{"formula": "ordered Mg0.75Cd0.25Te", "sg": "P-43m", "case": "Si(Cd), an ordered alloy", "xc": "HSE", "remark": "a charge may not be stable", "minimum stable charge q_min [e]": -1}